1. low-cristobalite SiO₂(101) carrying 4.9 single (non-geminal) silanols per nm², reaction O-H* + Ru(EtCp)2 → O-Ru(EtCp)* + EtCpH (Ru(EtCp)2 = bis(ethylcyclopentadienyl)ruthenium) at a full inhibitor layer of (dimethylamino)trimethylsilane (bound by SiMe3(NMe2) + H* → SiC3H9* + C2H7N; 2.5 per nm²), less one molecule per cell,, supercell area 1.63 nm², p_gas = 10 Pa: transition-state theory on optB88-vdW//r²SCAN+rVV10 (remark: not checked against measurements; from a constrained structure, not a true saddle; the separated products may be too high; with estimated vibrations) log10(net TOF / s⁻¹) at 150 °C, without competing reactions -18.6, log10(net TOF / s⁻¹) at 250 °C, without competing reactions -15.6, log10(net TOF / s⁻¹) at 350 °C, without competing reactions -13.6
2. amorphous Si₃N₄ with 4.3×10¹⁴ cm⁻² NH₂ and 4.3×10¹⁴ cm⁻² NH, reaction RuO4 → RuO4* (in which the surface's Si-N bond parts) at a full inhibitor layer of trichloro(propyl)silane (bound by Si(nPr)Cl3 + H* → SiC3H7Cl2* + HCl; 2.6 per nm²), less one molecule per cell,, supercell area 1.16 nm², p_gas = 10 Pa: transition-state theory on rev-vdW-DF2//r²SCAN+rVV10 (remark: not checked against measurements; a structure isn't fully relaxed; from a constrained structure, not a true saddle; its edge-sharing tetrahedra may be unusually reactive; its electronic state is in doubt; one patch of a glass that a learned potential made; the final products' energy is unknown; the slab has a lower form; with estimated vibrations) log10(net TOF / s⁻¹) at 150 °C, without competing reactions -37.6, log10(net TOF / s⁻¹) at 250 °C, without competing reactions -30.2, log10(net TOF / s⁻¹) at 350 °C, without competing reactions -25.2
3. non-crystalline Al₂O₃ with 7.2 surface OH groups per square nanometer, reaction Mo(CO)6 → Mo(CO)5* + CO at a full inhibitor layer of acetic acid (bound by AcOH + OH* → C2H3O2* + H2O; 5.4 per nm²), supercell area 1.11 nm², p_gas = 10 Pa: transition-state theory on optB88-vdW//r²SCAN+rVV10 (remark: not checked against measurements; a surface atom is drawn up, over an unknown barrier; an unconfirmed saddle; one patch of a glass that a learned potential made; the reference layer relaxed to a lower form; the slab has a lower form; with estimated vibrations) log10(net TOF / s⁻¹) at 150 °C, without competing reactions -23.4, log10(net TOF / s⁻¹) at 250 °C, without competing reactions -18.8, log10(net TOF / s⁻¹) at 350 °C, without competing reactions -15.7
4. bare Ru(0001), reaction Ru(tmm)(CO)3 → C7H5O3Ru* + H* (by C-H scission; Ru(tmm)(CO)3 = tricarbonyl(trimethylenemethane)ruthenium) at a full inhibitor layer of CF3COOH (bound by CF3COOH → C2O2F3* + ½ H2; 6.3 per nm²), less one molecule per cell,, 1.57 nm² cell, gas at 10 Pa: transition-state theory on rev-vdW-DF2//r²SCAN+rVV10 (remark: not checked against measurements; from a constrained structure, not a true saddle; the inhibitors move aside, over an unknown barrier; the top may be a constrained point on the way into the layer; with estimated vibrations) log10(net TOF / s⁻¹) at 150 °C, without competing reactions -29.9, log10(net TOF / s⁻¹) at 250 °C, without competing reactions -24.5, log10(net TOF / s⁻¹) at 350 °C, without competing reactions -20.8